| formula | space group | functional | result |
|---|---|---|---|
| trigonal Nb3SIBr3Cl3 | P3m1, trigonal | r2SCAN+rVV10 | unsigned quadrupole coupling constant (QCC) of Cl 11.2 MHz; highest nuclear quadrupole resonance frequency of chlorine 5.64 MHz |
| orthorhombic BaLaCuS3 | Pnma, orthorhombic | r2SCAN+rVV10 | unsigned quadrupole coupling constant (QCC) of La 32.1 MHz; highest nuclear quadrupole resonance frequency of lanthanum 6.83 MHz; Cu-site Vzz -1.50 ×10²¹ V/m²; Cu-site field-gradient asymmetry parameter 0.32; unsigned quadrupole coupling constant (QCC) of Cu 7.97 MHz; highest nuclear quadrupole resonance frequency of copper 4.05 MHz |
| tetragonal NbPd6Ga | P4/mmm, tetragonal | r2SCAN | unsigned quadrupole coupling constant (QCC) of Ga 1.14 MHz; highest nuclear quadrupole resonance frequency of gallium 0.571 MHz |
| Pd2Au5Al | Pbam | r2SCAN | unsigned quadrupole coupling constant (QCC) of Al 7.83 MHz; highest nuclear quadrupole resonance frequency of aluminum 2.33 MHz |